- InGaBi2 in C2/m, +1.6% biaxial strain in the (001) plane: PBEsol mean atomic volume 28 Å³ per atom
- Cr1 F6 Ni1 in R-3: PBEsol net magnetic moment μ 0.0 Bohr magnetons per atom
- C4H6Cl10Ge4 in P-1: DD-RSH-CAM calculated band gap Eg 7.3 eV
- TiV2CrN4 in Imma, Imma order with 62% unlike pairs: PBEsol (remark: doubtful) net magnetic moment μ 0.2 Bohr magnetons per atom
- As5 In6 P1 in C222: PBEsol mean atomic volume 28 Å³ per atom
- ZrHg2Sb in I-4m2, -2.4% biaxial strain in the (001) plane: HSE06 calculated band gap Eg 0.0 eV
- C3H5N3O8 in Cmc21: rVV10 lowest zone-center optical phonon frequency (negative if imaginary) 33.71 1/cm
- Al6 B1 Ga1 N8 in P3m1: rev-vdW-DF2 conduction-band effective mass 0.34 m0
- Ba1 La5 Se8 in I-4: PBEsol formation energy per atom -2.1 eV/atom
- Au1 Nb1 Rh1 Zn1 in I-4m2: PBEsol N(E) within ~0.2 eV of EF 0.867 states/eV per atom, average electron speed at the Fermi level 2.542 10⁵ m/s
- Ag1 Au1 Ba1 Se1 Si1 Te3 in P1: LDA calculated band gap Eg 0.3 eV
- Ge3 Mo2 in C2/m: r2SCAN formation energy per atom 0.1 eV/atom
- Hf1 La1 N1 O2 in Pmma, at 5 GPa: r2SCAN conduction-band effective mass 0.54 m0
- P1 Pt5 Sc1 in P4/mmm: rMS-RPBEl mean atomic volume 15 Å³ per atom
- In1 Ta7 in Cmmm, at 3 GPa: HSE06 N(E) within ~0.2 eV of EF 0.575 states/eV per atom
- Co1 F4 Sr1 in Cmcm: PET-OMat-S (machine-learned potential) (remark: without LO-TO splitting) ω_max(Γ) 543 1/cm
- antifluorite Mg2Ge in Fm-3m, +2% biaxial strain in the (111) plane: r2SCAN mean atomic volume 22 Å³ per atom
- Cl1 I3 Mo1 in P63mc, on the lattice of HfClI3: B1WC net magnetic moment μ 0.4 Bohr magnetons per atom
- MnP-type WP in Pnma: HSE06 compression modulus 249 GPa
- Mo2 W5 in R-3m, on the lattice of Ta2W5: r2SCAN average nearest-neighbor distance 2.768 angstrom, average distance from the Mo site to its 8 nearest neighbors 2.772 angstrom
- Lu1 N3 W1 in R3c: PBEsol compression modulus 195 GPa
- Cd1 Mg2 S2 Se1 in R3m: PET-OMAD-S (machine-learned potential) GH 15.94 GPa, Hill Young's modulus EH 43.48 GPa, elastic tensor component C11 76.17 GPa, elastic tensor component C12 44.86 GPa, elastic tensor component C13 38.57 GPa, elastic tensor component C33 82.91 GPa
- Se6 Te4 W5 in P-3m1: r²SCAN+rVV10 mean atomic volume 23 Å³ per atom
- Ag2 Ca2 Mn1 Ni7 in Pm: r²SCAN+rVV10 formation energy per atom 0.0 eV/atom